formula; symmetry; system; functional; remark; E_surf [J m-2]
RhZn8; I4/mmm; (110) surface, 11.5 Å film; DFT (LDA); doubtful: it includes the strain energy of another functional's geometry; 1.50